Simulation summary

Within r2SCAN+rVV10 with HSE06 band edges, a film of Immm CsS(011) on I4_1/amd yttrium orthovanadate (100) is found to have a valence offset (film less substrate) of 3.63 eV and a conduction offset (film less substrate) of 1.88 eV.
Within r2SCAN+rVV10 with HSE06 band edges, Fd-3m Mg2GeO4(111) on R-3m RbLuO2(0001) is found to have a valence offset (film less substrate) of -1.23 eV and a conduction offset (film less substrate) of -1.15 eV.
a film of P6_3/mmc sodium antimonide (10-10) on P6_3mc zinc oxide (10-10) was studied in r2SCAN+rVV10 with HSE06 band edges, where its valence offset (film less substrate) equals 2.19 eV and its conduction offset (film less substrate) equals 0.551 eV.
a film of Pnma molybdenum trioxide (100) on I-4m2 KGa3(112) was studied in r2SCAN+rVV10 with HSE06 band edges, where its valence offset (film less substrate) equals -2.88 eV and its conduction offset (film less substrate) equals -0.199 eV.
Within r2SCAN+rVV10 with HSE06 band edges, a film of Fd-3m germanium(110) on Fd-3m silicon(100), coincidence cell 4 is found to have a valence offset (film less substrate) of 0.584 eV and a conduction offset (film less substrate) of 0.139 eV. Experimentally, the interface of Ge with Si has a valence band offset of 0.78 eV (Ge's edge is the higher, unstrained, derived from SiGe alloys assuming core levels as reference, spatially resolved EELS). Experimentally, the interface of Si with Ge has a conduction band offset of 0.222 eV (in size, 298 K, n-Ge on p-Si heterojunction, capacitance-voltage).
a film of Fm-3m xenon(110) on I-42d zinc tin arsenide (110) was studied in r2SCAN+rVV10 with HSE06 band edges, where its valence offset (film less substrate) equals -3.26 eV and its conduction offset (film less substrate) equals 3.06 eV.
Within r2SCAN+rVV10 with HSE06 band edges, a film of R-3m KTbS2(10-11) on P4_2/mnm tin dioxide (100) (remark: 4f levels left out) is found to have a valence offset (film less substrate) of 2.30 eV and a conduction offset (film less substrate) of 2.58 eV.
a film of R-3m copper indium oxide (01-12) on P4_2/mnm tin dioxide (100) was studied in r2SCAN+rVV10 with HSE06 band edges, where its valence offset (film less substrate) equals 2.08 eV and its conduction offset (film less substrate) equals 0.919 eV.
P-3m1 SrMg2As2(0001) on R-3m Ba2NF(10-14), fit 2 was studied in r2SCAN+rVV10 with HSE06 band edges, where its valence offset (film less substrate) equals 0.290 eV and its conduction offset (film less substrate) equals 0.309 eV.
a film of Pnma InSbS3(001) on F-43m cadmium telluride (111)B was studied in r2SCAN+rVV10 with HSE06 band edges, where its valence offset (film less substrate) equals -1.38 eV and its conduction offset (film less substrate) equals -0.519 eV.
a film of R-3c alumina(0001) on F-43m aluminum arsenide (110), coincidence cell 2 was studied in r2SCAN+rVV10 with HSE06 band edges, where its valence offset (film less substrate) equals -2.23 eV and its conduction offset (film less substrate) equals 3.99 eV.
Within r2SCAN+rVV10 with HSE06 band edges, a film of Pbca hafnium oxide (001) on Fm-3m rubidium hexachlorotellurate (100), coincidence cell 2 is found to have a valence offset (film less substrate) of -0.110 eV and a conduction offset (film less substrate) of 2.82 eV.
a film of C2/c strontium dialuminate (110) on Fm-3m magnesium sulfide (100) was studied in r2SCAN+rVV10 with HSE06 band edges, where its valence offset (film less substrate) equals -1.57 eV and its conduction offset (film less substrate) equals 0.185 eV.
a film of Cmcm Gd3NbO7(010) on P-1 HZO(001) [baddeleyite (001)] was studied in r2SCAN+rVV10 with HSE06 band edges (remark: 4f levels left out), where its valence offset (film less substrate) equals 1.48 eV and its conduction offset (film less substrate) equals 0.369 eV.
a film of Fm-3m strontium oxide (100) on F-43m gallium arsenide (100) was studied in r2SCAN+rVV10 with HSE06 band edges, where its valence offset (film less substrate) equals -2.59 eV and its conduction offset (film less substrate) equals 0.874 eV.
Within r2SCAN+rVV10 with HSE06 band edges, a film of Cmc2_1 disilicon dinitride oxide (010) on R-3c tellurium trioxide (0001), coincidence cell 3 is found to have a valence offset (film less substrate) of 0.792 eV and a conduction offset (film less substrate) of 4.30 eV.
a film of I4/mcm silver tetrafluoroaurate (112) on R-3m potassium lutetium sulfide (0001) was studied in r2SCAN+rVV10 with HSE06 band edges, where its valence offset (film less substrate) equals -1.49 eV and its conduction offset (film less substrate) equals -2.48 eV.
Within r2SCAN+rVV10 with HSE06 band edges, a film of P2_1/c lanthanum oxyorthosilicate (010) on F-43m zinc telluride (110) is found to have a valence offset (film less substrate) of -2.11 eV and a conduction offset (film less substrate) of 2.10 eV.
Within r2SCAN+rVV10 with HSE06 band edges, P-4m2 CdZnTe2(100) [zincblende (110)] on P21/c TaON(11-1) is found to have a valence offset (film less substrate) of 1.96 eV and a conduction offset (film less substrate) of 0.411 eV.
a film of I-43d bismuth orthosilicate (100) on Pm-3m CsHgF3(100) was studied in r2SCAN+rVV10 with HSE06 band edges, where its valence offset (film less substrate) equals -0.225 eV and its conduction offset (film less substrate) equals 2.28 eV.
Within r2SCAN+rVV10 with HSE06 band edges, a film of P4_2/mnm germanium dioxide (100) on P2_1/c strontium metaniobate (101) is found to have a valence offset (film less substrate) of 0.155 eV and a conduction offset (film less substrate) of -0.606 eV.
a film of R-3m RbErS2(0001) on Pmn2_1 Ag3PSe4(010) was studied in r2SCAN+rVV10 with HSE06 band edges (remark: 4f levels left out), where its valence offset (film less substrate) equals 1.17 eV and its conduction offset (film less substrate) equals 3.00 eV.
Within r2SCAN+rVV10 with HSE06 band edges, a film of Fm-3m sodium bromide (110) on P6_3/mmc tungsten diselenide (0001), coincidence cell 2 is found to have a valence offset (film less substrate) of -1.70 eV and a conduction offset (film less substrate) of 2.23 eV.
F-43m GaN(100) on Pm-3m KMgF3(100), fit 2 was studied in r2SCAN+rVV10 with HSE06 band edges, where its valence offset (film less substrate) equals 3.68 eV and its conduction offset (film less substrate) equals -3.12 eV.